At the RPBE//rev-vdW-DF2 level, H elimination from adsorbed Si3H8 to adsorbed SiH3SiH2SiH2 on Si-terminated IrSi(011) (lattice axes b < a < c) carrying 7.6 preadsorbed Si/nm² (slab area 1.57 × 10⁻¹⁴ cm² per cell) (remark: not checked against measurements) shows a Δ_rE for separately adsorbed species of -0.91 eV. At the PBEsol ΔSCF on r2SCAN+rVV10 geometries level, a Si atom (in C4H13N2Si; bonded to H and 2 N, and to Ti of the surface) of the adsorbed product of the step SiH(NMe2)3 → SiH(NMe2)2* + NMe2* on clean TiN(100) (adsorbate coverage of 0.86 per nm²) (remark: its lab check passed, but had no case like this; the program warned about the relaxation's electronic state; the product may have lower forms; the hole is probably overscreened in this small cell) shows a Si 2p3/2 core-level binding energy relative to E_F (calibrated against one experimental peak) of 100.22 eV. At the r2SCAN+rVV10 level, the reaction Fe* + 3 HCOOH(g) → Fe vacancy holding 3 H + Fe(HCOO)3(g) at a top Fe atom (originally bonded to 5 O) on clean (01-12) facet of α-Fe2O3 (periodic surface cell, 1.35 nm² in area) (remark: this method missed its lab check on which materials etch; the last uptake includes an O atom's return to its site) shows a net reaction energy per atom removed of -0.77 eV. At the r2SCAN meta-GGA level, Mn substituting for Ti at the (101) twin boundary in C54 TiSi2 (substituting on the most open Ti site, one solute atom per 0.80 nm², with a the shortest axis and c the longest) (remark: not checked against measurements) shows a solute binding energy relative to a substitutional site in bulk TiSi2, negative if bound of 0.05 eV.